| Crystal | Space group | System | Theory | Remark | Volume change [%] |
|---|---|---|---|---|---|
| Li8PtO6 | R-3 | P = 2.5 GPa | PBEsol | - | -2.242 |
| CoPSe3 | R-3 | at 2 GPa | r2SCAN+rVV10 | - | -5.087 |
| Cu2InGaO4 | P-3m1 | P = 9 GPa | PBEsol | - | -5.739 |
| Ti3C2Ge | P63/mmc | at 4.5 GPa | r2SCAN | - | -2.254 |
| PbHg3SeTe3 | P4/mmm | P = 1.5 GPa | PBEsol | - | -2.562 |
| Na2Bi2SO3 | Imm2 | at 1 GPa | PBE | - | -2.762 |
| Cr2HF | P-4m2 | at 3 GPa | PBE | not the ground state | -8.752 |
| KLiO8I2 | R-3m | P = 2.5 GPa | PBEsol | - | -9.084 |
| Si6C5Ge | P3m1 | P = 3 GPa | rev-vdW-DF2 | - | -2.194 |
| TiWAl | P-6m2 | P = 2.5 GPa | PBEsol | - | -1.413 |
| AlB2As3 | P-3m1 | at 1.5 GPa | PBE+D3(BJ) | - | -2.305 |
| VNbN2 | P3m1 | at 6 GPa | PBE | - | -2.569 |
| hcp Ir | - | P = 20 GPa | r2SCAN | - | -4.627 |
| matlockite (PbFCl) | P4/nmm | at 1 GPa | r2SCAN | - | -1.695 |
| 2H-WSe2 | - | P = 2 GPa | PBE+D3(BJ) | - | -3.361 |
| Cd2SnSe2Te | P3m1 | P = 3 GPa | PBE | - | -5.009 |
| PbAl2TiO6 | I-42m | at 5 GPa | PBE | - | -3.025 |
| Au6GaAlF12 | R-3m | P = 5 GPa | PBEsol | - | -5.072 |
| WS3 | P4/nmm | P = 2 GPa | PBE+D3(BJ) | - | -6.509 |
| ordered Ge0.25Si0.75 | P3m1 | P = 4 GPa | PBEsol | - | -4.065 |
| Cd5ZnS5Se | P3m1 | P = 1.5 GPa | PBE | - | -2.642 |
| PbCdTe2 | P3m1 | P = 2 GPa | LDA | - | -5.313 |
| MoPI | P-6m2 | at 1 GPa | rev-vdW-DF2 | - | -1.738 |
| FeCoNi | I4mm | P = 16 GPa | PBE | - | -7.013 |